DFT results

Al(CH3)2Cl adsorbed on the Ni(111) surface | rev-vdW-DF2 (remark: a bond is so stretched that an adsorbate may be little more than its pieces; a pose with a barely broken bond is lower; some starts fell apart, so it may be short-lived) | shortest bond from adsorbate Al to surface Ni: 2.33 Å | shortest bond from adsorbate C to surface Ni: 2.14 Å | shortest bond from adsorbate Cl to surface Ni: 2.29 Å | longest Al-C bond length within the adsorbate: 2.13 Å